Simulation summary

MnP-type IrSi (Pnma), (010) face, 9.7-Å-thick slab; SevenNet-l3i5 (machine-learned potential); surface energy per unit area 1.48 J/m2
RbGaSbH (P3m1), neutral Ne_{i} defect, 36-atom simulation cell; r2SCAN; largest displacement of a host atom 0.184 angstrom
Mg4Sc6HfZr (I4/mmm); PET-MAD-S 1.6 (machine-learned potential); cell volume per atom 23.7 Å^3/atom
SrThBr6, sheet; PBEsol; E_vac − E_CBM 4.06 eV
Sc3NiAl3Si2 (P-62m), (10-10) face, 11.3-Å-thick slab; HSE06 (remark: doubtful: it includes the strain energy of another functional's geometry); surface energy per unit area 1.40 J/m2
ScGaIn6Al2N10 (C2); LDA (remark: doubtful: it includes the strain energy of another functional's geometry); ΔE_mix vs. Imm2 ScIn3AlN5 and Imm2 GaIn3AlN5 2.791 meV/atom
BaMnZnF6 (P312), neutral Xe_{i} defect, 27-atom simulation cell; evGW0@r2SCAN; computed largest energy gap near the Fermi level 6.529 eV; computed E_gap (HOMO-LUMO) 6.529 eV
Ta5Si3 (Fmmm), Au substituting for Ta (site 1 of 3), 1 in 20; r2SCAN; lattice parameter a 9.195 angstrom; unit-cell edge length b 9.200 angstrom; c lattice constant 11.93 angstrom; average bond length at the dopant site (4 nearest neighbors) 2.529 angstrom; atomic volume change ΔΩ/Ω_0 -0.095 %
TaPd2 (Immm), As_{Pd} defect, site fraction 1/18; r2SCAN; near-Fermi-level density of states (DOS, window half-width ≈ 0.4 eV) 0.509 states/eV per atom
Sn3As2S6 (P-3), (10-11) surface, 13.2 Å film; HSE06; VBM depth below vacuum 5.05 eV
Au4GeSb3 (Pm-3m), neutral Sb_{Ge} defect, 32-atom simulation cell; HSE06; near-Fermi-level density of states (DOS, window half-width ≈ 0.4 eV) 0.395 states/eV per atom
Hf4InN3 (P63/mmc); r2SCAN; lattice parameter a 3.209 angstrom; c lattice constant 25.36 angstrom
La4CuZn (P4/mmm), (110) surface, 7.9 Å film; WC; near-Fermi-level density of states (DOS, window half-width ≈ 0.2 eV) 1.090 states/eV per atom
PuOF (P4/nmm); HSE06 (remark: doubtful); computed band-gap energy 1.87 eV
CaMg2P2O8 (P-3), (10-11) surface, 3.8 Å film; HSE06; VBM depth below vacuum 8.32 eV
TiMnSb (P4/nmm), (100) face, 8.1-Å-thick slab; PET-OMat-S (machine-learned potential); surface energy per unit area 1.38 J/m2
Zr2AuAl2 (P4/mbm); PET-OMat-S (machine-learned potential) (remark: without LO-TO splitting); top zone-centre optical mode 386 cm^-1
Bi6Se4S2Te3 (Cm); r2SCAN+D3(BJ); effective mass of electrons 0.17 m0
La6SeSO6 (R3); SevenNet-0 (machine-learned potential); transverse sound velocity v_t of the polycrystalline aggregate 2.292 km/s; θ_D from elastic constants 271.4 K
Ti6C5 (C2/m), (110) face, 4.4-Å-thick slab; vdW-DF3-opt1 (remark: doubtful: it includes the strain energy of another functional's geometry); surface energy per unit area 3.15 J/m2
MoPt9In2 (P4/mmm), neutral Pt vacancy (site 3 of 4), 24-atom cell; TPSS; near-Fermi-level density of states (DOS, window half-width ≈ 0.4 eV) 0.641 states/eV per atom
GaAl5As4Sb2 (P3m1); r2SCAN; lattice parameter a 4.118 angstrom; c lattice constant 20.41 angstrom
Ba2SrGa (P4/mmm), (110) face, 8.7-Å-thick slab; r2SCAN; mean nearest-neighbour (NN) spacing 3.649 angstrom; separation of the film's two opposite outermost atomic planes 6.073 angstrom; minimum interatomic distance 3.393 angstrom
Ga2InP2As (Pmm2); PBEsol; hole conductivity effective mass (directional harmonic mean) 0.130 m0
FrCrSe2, (11-20) film, about 8 Å thick (on the ordered crystal's own axes); MGGAC; total magnetic moment per atom 0.75 μB per atom
Hf2TaS2Se4 (P3m1), neutral V_{Ta} defect, 36-atom supercell, elemental reference states; vdW-DF3-opt2 (remark: doubtful: it includes the strain energy of another functional's geometry); energy of formation 3.02 eV
Sc4IrNiCu2 (R-3m), neutral V_{Cu} defect, 32-atom simulation cell; r2SCAN+SOC; near-Fermi-level density of states (DOS, window half-width ≈ 0.4 eV) 0.644 states/eV per atom
CaMgCu (Pbcm), In substituting for Mg, 1 in 8; r2SCAN+D3(BJ); substitutional energy -0.78 eV
Ca2VO4, (010)-oriented film, approximately 14 Å thick, indexed in the unit cell of the ordered structure; HSE06; maximum site-projected spin moment 0.855 Bohr magnetons
CuRu5Pt2Zn2 (C2); r2SCAN+SOC (remark: doubtful: it includes the strain energy of another functional's geometry); ΔE_mix vs. C2/c Cu3PtZn and C2/c Ru3PtZn 93.66 meV/atom
SrHOI (C2/m); vdW-DF-cx; bulk modulus 25 GPa
Sr3ZrFe2O9 (P-3m1), Mn_{Fe} defect, site fraction 1/6; PBEsol; near-Fermi-level density of states (DOS, window half-width ≈ 0.4 eV) 0.295 states/eV per atom; spin polarization near E_F -45.73 %; total spin moment m_s of the cell 14.18 Bohr magnetons; maximum site-projected spin moment 2.366 Bohr magnetons